First-principles data

Ta<sub>3</sub>Te<sub>2</sub>Se<sub>4</sub> (space group Cm, no. 8); MACE-MPA-0 (machine-learned potential) (remark: doubtful: it includes the strain energy of another functional's geometry); energy of mixing from TaTe2 and TaSe2 in the C2/m structure: 13.73 meV/atom